{"compound": "ordered InTe0.5Se0.5", "system": "two-dimensional crystal, in-plane uniaxial ε = +2%, ⊥ shortest lattice translation", "method": "hybrid DFT (HSE06)", "remark": "doubtful", "electron affinity [eV]": 3.95}
{"compound": "CuPbAlAs2 (copper lead aluminum arsenide)", "space_group": "Pmmm, #47", "method": "PBE+D3(BJ)", "volume [Å³ per atom]": 25.7}